Simulation summary

Task: estimate the r²SCAN on HSE06 geometries result for a tin-for-hafnium substitution in hafnium silicate in I4₁/amd, No. 141 (charge -1, spin 1/2, about D2d symmetry, nucleus: O with 1 Si at 1.61 Å, 1 Hf at 2.08 Å and 1 Sn at 2.39 Å, 2.39 Å from the atom with the most spin, mean of 4 alike) (remark: this charge is never the stable one; in a test radical the isotropic part was over 25% off the all-electron value).
Answer: isotropic ¹⁷O hyperfine coupling a -29.1 MHz and axial ¹⁷O hyperfine coupling b (A∥ = a + 2b) -6.35 MHz

Task: estimate the r²SCAN+rVV10 result for HCl-loaded (6.5 per nm²) AlN(10-10) with one OH bound to each top Al and one H bound to each top N (surface unit cell of 0.93 nm²) (remark: a rebuilt layer, which a real surface needn't reach; from a provisional projection; the starting surface has a lower form).
Answer: mean Cl-Al ICOHP (added Cl bonded to 1 Al) -6.50 eV and mean Cl-Al bond order ICOBI (added Cl bonded to 1 Al) 0.76

Q: What does RPBE//rev-vdW-DF2 give for the reaction Pt(CH2CHCH2)2* → Pt(CH2CHCH2)(CH2CHCH)* + H* on Si-terminated PtSi(011) (axes b < a < c) precovered with 2.5 H per nm² (1.58 nm² surface supercell) (remark: the barrier may be too low, as DFT didn't follow the whole path)?
A: The activation barrier from the adsorbed reactant is 0.89 eV, the energy of the transition state relative to the gas-phase reactant is -1.41 eV and the energy of the transition state less that on the clean surface, both relative to the gas is 0.05 eV.

Task: estimate the RPBE//rev-vdW-DF2 result for CH3 adsorbed on Ru/Si-terminated CsCl-type RuSi(110) precovered with 3.1 PF3 per nm² (0.97 nm² surface supercell) (remark: the same calculation in rev-vdW-DF2 missed its lab check on clean surfaces).
Answer: adsorption energy (negative if bound) -1.07 eV and change in adsorption energy from the clean surface (positive if weaker) 0.27 eV

Task: estimate the ωB97M-V/SMD//B3LYP-D4 result for the aqueous cleavage of the Si-O bond of Si(SiH3)3-OH (a cluster model of silicon) by F⁻ (3 additional explicit H₂O, etchant at 1 mol L⁻¹, associative reaction path) (remark: this method missed its lab check).
Answer: electronic energy of the product complex relative to the separated reactants 15.8 kJ/mol

Task: estimate the DFT (r2SCAN) result for a Zn atom (bonded to 4 O; 3.36 Å from the defect) (the lower in shift of 2 such) at an O vacancy holding one H (charge +1; as H on metal; the missing O was bonded to 1 Ga and 3 Zn; nearest metals Ga at 1.7 Å, Zn at 2.2 Å, Zn at 2.3 Å, Zn at 2.6 Å and Zn at 3.4 Å) in Ga-Zn-O in the amorphous phase (Ga:Zn at. ratio 1:2) (remark: not checked against measurements; a learned potential made the glass; without the cell's charged background, about 0.2 eV higher per unit of positive charge; with the core hole its sign may differ).
Answer: initial-state Zn 1s binding-energy shift (relative to its element's mean in the defect-free film) 0.02 eV and initial-state Zn 1s binding-energy shift (relative to the same atom without the defect) 0.14 eV

Task: estimate the HISS result for the oxygen vacancy near the interface between nitrided SiO₂ and the polar faces of 4H-SiC (2.1 Å into the amorphous SiO2 from interface 1, the Si face, (0001), of 4H-SiC against nitrided SiO2, total charge 0, reaction: Si-Si + HF → Si-F + H-Si) (remark: one path at one site in one model; an end point may not be fully relaxed; not checked against measurements).
Answer: energy of the initial state relative to the neutral site alone and HF in the gas -0.28 eV, energy of the transition state relative to the neutral site alone and HF in the gas 0.78 eV and energy of the final state relative to the neutral site alone and HF in the gas -2.89 eV

Task: estimate the rev-vdW-DF2 result for Mo((CH3)3CN)2(N(CH3)2)2 adsorbed on Si-terminated tetragonal MoSi2(112) precovered with 19.4 Mo per nm² (1.65 nm² surface supercell) (remark: an adsorbed state may be short-lived).
Answer: net Bader charge on the adsorbate -1.73 e, work function change on adsorption -1.15 eV and highest harmonic wavenumber of the adsorbate 3074 cm-1

Task: estimate the r²SCAN+rVV10 result for a single aluminum adatom at the B-type step edge, with its triangular microfacet, on ruthenium (0001) (remark: this method missed its lab check on barriers; the program warned about an electronic state; the slab's magnetism may be an artefact).
Answer: barrier for descending the step by a hop, from its upper edge 0.628 eV, barrier for descending the step by exchange, from its upper edge 0.594 eV and Ehrlich-Schwoebel barrier by exchange (descent saddle less terrace saddle) 0.551 eV

Q: What does DFT (r2SCAN) give for a hydrogen–vacancy defect pair (Hᵢ–Vac_O) in zircon-type ZrSiO₄ (in the q = +1 charge state) (remark: such values missed their lab check, which had only other elements; the H fills the vacancy)?
A: The initial-state Zr 3d binding-energy shift from the perfect crystal (one atom 2.3 Å from the defect's centre) is 0.53 eV and the initial-state Zr 3d binding-energy shift from the perfect crystal (one atom 2.5 Å from the defect's centre) is 0.43 eV.

Task: estimate the hybrid DFT (HSE06) result for O interstitial near the amorphous SiO₂/amorphous InGaZnO₄ interface (distance to interface 1 = 1.8 Å, in a-SiO₂, CN(Si) = 2 at q = +2, CN(Si) = 2 at q = -2) (remark: one site in one model; includes a wider rearrangement of the stack; the defect moves or rebonds away from this site; not converged with the cell's size; this method missed its lab check).
Answer: effective correlation energy U (charge 0) 1.48 eV

Q: What does PBEsol ΔSCF on HSE06 geometries give for a Si atom (bonded to 4 N at 1.65 to 1.86 Å; 3.3 Å from the defect's centre; 5.1 Å into the amorphous Si3N4 from the interface at the metal face (0001) of Al0.25Ga0.75N) at interstitial H (charge +1; 4.7 Å into the amorphous Si3N4 from the interface at the N face (000-1) of Al0.25Ga0.75N) in a stack of Si₃N₄/Al₀.₂₅Ga₀.₇₅N system (polar Al₀.₂₅Ga₀.₇₅N orientations) (remark: atoms' shifts narrowly missed their lab check; one small model of the interface; the frozen core made Si's shifts 12% too large in test molecules)?
A: The core-level Si 2p binding-energy shift (relative to the same atom without the defect) is 0.36 eV, the initial-state part of the Si 2p shift (relative to the same atom without the defect) is 0.37 eV and the final-state (screening) part of the Si 2p shift (relative to the same atom without the defect) is -0.01 eV.